Calculated properties

Ru2Al3 (space group #139), Os2Al3-type, (001)[010] shear, other stress components relaxed; r2SCAN; true stress in shear at 1.4% strain 1.75 GPa; true stress in shear at 3.5% strain 4.37 GPa; true stress in shear at 7% strain 8.61 GPa; true stress in shear at 10.5% strain 12.4 GPa; true stress in shear at 14% strain 15.5 GPa; true stress in shear at 17.5% strain 17.1 GPa
Co (space group #194), shear plane (10-10), shear direction [-12-10], remaining stresses zero; PBEsol; true stress in shear at 1.4% strain 1.56 GPa; true stress in shear at 3.5% strain 3.84 GPa; true stress in shear at 7% strain 7.02 GPa; true stress in shear at 10.5% strain 9.11 GPa; true stress in shear at 12.2% strain 9.46 GPa; true stress in shear at 14% strain 9.32 GPa
TiN (space group #225), shear plane (111), shear direction [11-2], remaining stresses zero; r2SCAN; true stress in shear at 1.4% strain 3.14 GPa; true stress in shear at 3.5% strain 7.74 GPa; true stress in shear at 7% strain 15.1 GPa; true stress in shear at 10.5% strain 22.4 GPa; true stress in shear at 14% strain 28.8 GPa
MoSi2 (space group P6222), C40 structure, in shear on (0001) along [-12-10], other stresses relaxed; r2SCAN (remark: treated as a metal, though r2SCAN gives it a small gap); true stress in shear at 19.8% strain 26.4 GPa; true stress in shear at 20.6% strain 26.7 GPa; true stress in shear at 21% strain 26.8 GPa; true stress in shear at 21.4% strain 26.2 GPa; true stress in shear at 21.9% strain 17.2 GPa; true stress in shear at 22.8% strain 14.9 GPa
AlN (space group P63mc), ordered alloy with B on 1 of 2 Al sites, wurtzite structure, neutral AlBN2 cell of symmetry Cm, B fills whole (0001) planes, in shear on (10-10) along [-12-10], other stresses relaxed; RPBE (remark: the cell distorts with no load, and only one orientation of that was followed; B has broken a bond, so the cell is no longer wurtzite); true stress in shear at 15% strain 6.73 GPa; true stress in shear at 17.5% strain 6.53 GPa
TaAl3 (space group #139), D0₂₂, (110)[1-11] shear, other stress components relaxed; PBEsol; true stress in shear at 1.4% strain 1.38 GPa; true stress in shear at 3.5% strain 3.43 GPa; true stress in shear at 7% strain 6.68 GPa; true stress in shear at 10.5% strain 9.54 GPa; true stress in shear at 14% strain 11.7 GPa; true stress in shear at 17.5% strain 13.1 GPa
NbN (space group Fm-3m), in shear on (110) along [001], other stresses relaxed; RPBE (remark: in r2SCAN the structure is unstable, or nearly so, even before it's strained); true stress in shear at 17.5% strain 10.4 GPa; true stress in shear at 21% strain 12.5 GPa; true stress in shear at 24.5% strain 15.8 GPa; true stress in shear at 28% strain 19.9 GPa; true stress in shear at 31.5% strain 25.2 GPa; true stress in shear at 35% strain 31.3 GPa
WC (space group #187), WC-type, (11-22)[-1-123] shear, other stress components relaxed; RPBE; true stress in shear at 21% strain 63.8 GPa; true stress in shear at 24.5% strain 69.5 GPa; true stress in shear at 28% strain 71.5 GPa; true stress in shear at 31.5% strain 70.0 GPa
SiC (space group #186), 6H polytype, pure shear stress on the (0001) plane in the [2-1-10] direction; RPBE; true stress in shear at 1.4% strain 2.21 GPa; true stress in shear at 3.5% strain 5.51 GPa; true stress in shear at 7% strain 10.8 GPa; true stress in shear at 10.5% strain 15.7 GPa; true stress in shear at 14% strain 20.1 GPa; true stress in shear at 17.5% strain 23.9 GPa
Cu3Sn (space group #59), D0a, b < c < a, (010)[100] shear, other stress components relaxed; RPBE; true stress in shear at 17.5% strain 4.43 GPa; true stress in shear at 19.2% strain 4.29 GPa; true stress in shear at 21% strain 3.98 GPa
BaF2 (space group Fm-3m), fluorite-type structure, in shear on (111) along [11-2], other stresses relaxed; RPBE (remark: past the first instability in r2SCAN); true stress in shear at 28% strain 4.82 GPa; true stress in shear at 28.9% strain 4.76 GPa; true stress in shear at 29.8% strain 4.55 GPa; true stress in shear at 31.5% strain 3.99 GPa
GaSb (space group F-43m), in shear on (001) along [100], other stresses relaxed; PBEsol; true stress in shear at 21% strain 6.05 GPa; true stress in shear at 22.6% strain 6.11 GPa; true stress in shear at 24.5% strain 6.03 GPa; true stress in shear at 28% strain 5.29 GPa
RhAl (space group Pm-3m), in shear on (110) along [1-11], other stresses relaxed; r2SCAN; true stress in shear at 1.4% strain 1.64 GPa; true stress in shear at 3.5% strain 3.67 GPa; true stress in shear at 7% strain 5.64 GPa; true stress in shear at 10.5% strain 7.75 GPa; true stress in shear at 14% strain 9.75 GPa; true stress in shear at 17.5% strain 11.5 GPa
NiAl (space group #221), shear plane (001), shear direction [100], remaining stresses zero; PBEsol (remark: past the first instability in r2SCAN); true stress in shear at 19.2% strain 19.5 GPa; true stress in shear at 21% strain 20.2 GPa; true stress in shear at 22.6% strain 20.2 GPa; true stress in shear at 24.5% strain 20.1 GPa; true stress in shear at 28% strain 19.6 GPa
Ru (space group #225), shear plane (111), shear direction [11-2], remaining stresses zero; r2SCAN (remark: past the first instability in r2SCAN); true stress in shear at 10.5% strain 15.6 GPa; true stress in shear at 14% strain 19.8 GPa; true stress in shear at 17.5% strain 22.7 GPa; true stress in shear at 21% strain 23.9 GPa; true stress in shear at 24.5% strain 23.1 GPa
TaSi2 (space group #180), C40-type, sheared along [01-10] on the (0001) plane, remaining stresses relaxed to zero; r2SCAN; true stress in shear at 1.4% strain 2.11 GPa; true stress in shear at 3.5% strain 5.24 GPa; true stress in shear at 7% strain 10.3 GPa; true stress in shear at 10.5% strain 14.9 GPa; true stress in shear at 14% strain 18.8 GPa; true stress in shear at 17.5% strain 21.5 GPa
TiO2 (space group #141), anatase, [100] shear on (010) under otherwise stress-free conditions; PBEsol (remark: past the first instability in r2SCAN); true stress in shear at 17.5% strain 10.7 GPa; true stress in shear at 21% strain 12.8 GPa; true stress in shear at 24.5% strain 14.7 GPa; true stress in shear at 28% strain 16.5 GPa; true stress in shear at 31.5% strain 18.0 GPa; true stress in shear at 35% strain 19.2 GPa
Hf (space group P63/mmc), in shear on (0001) along [1-100], other stresses relaxed; PBEsol; true stress in shear at 1.4% strain 0.74 GPa; true stress in shear at 3.5% strain 1.81 GPa; true stress in shear at 7% strain 3.39 GPa; true stress in shear at 10.5% strain 4.59 GPa; true stress in shear at 12.2% strain 5.03 GPa; true stress in shear at 14% strain 5.33 GPa
VSi2 (space group #180), C40-type, sheared along [-12-1-3] on the (11-21) plane, remaining stresses relaxed to zero; RPBE; true stress in shear at 1.4% strain 1.97 GPa; true stress in shear at 3.5% strain 4.88 GPa; true stress in shear at 7% strain 9.48 GPa; true stress in shear at 10.5% strain 13.6 GPa; true stress in shear at 14% strain 16.9 GPa; true stress in shear at 17.5% strain 19.2 GPa
RuSi (space group #221), (110)[001] shear at a constant hydrostatic pressure of 8 GPa, other stress components relaxed, stress and strain relative to the hydrostatic state; RPBE (remark: past the first instability in r2SCAN); true stress in shear at 14% strain 12.7 GPa; true stress in shear at 17.5% strain 14.9 GPa; true stress in shear at 21% strain 16.3 GPa; true stress in shear at 24.5% strain 17.0 GPa; true stress in shear at 28% strain 17.3 GPa; true stress in shear at 31.5% strain 17.3 GPa
Cu (space group #225), shear plane (110), shear direction [001], remaining stresses zero; PBEsol (remark: past the first instability in r2SCAN); true stress in shear at 17.5% strain 14.0 GPa
CuZn (space group Pm-3m), in shear on (110) along [1-11], other stresses relaxed; r2SCAN (remark: so low a stress is rough, and there may be a later peak); true stress in shear at 1.4% strain 0.17 GPa; true stress in shear at 3.5% strain 0.55 GPa; true stress in shear at 4.4% strain 0.65 GPa; true stress in shear at 5.2% strain 0.70 GPa; true stress in shear at 5.7% strain 0.68 GPa; true stress in shear at 6.1% strain 0.65 GPa
CdSe (space group #216), shear plane (111), shear direction [11-2], remaining stresses zero; PBEsol; true stress in shear at 21% strain 1.49 GPa; true stress in shear at 24.5% strain 1.60 GPa; true stress in shear at 28% strain 1.70 GPa; true stress in shear at 31.5% strain 1.78 GPa; true stress in shear at 35% strain 1.85 GPa; true stress in shear at 38.5% strain 1.92 GPa
MgF2 (space group #136), rutile type, shear system (010)[001], other stress components held at zero; PBEsol; true stress in shear at 21% strain 9.63 GPa; true stress in shear at 24.5% strain 10.7 GPa; true stress in shear at 28% strain 11.6 GPa; true stress in shear at 31.5% strain 12.3 GPa; true stress in shear at 35% strain 12.6 GPa; true stress in shear at 36.8% strain 12.7 GPa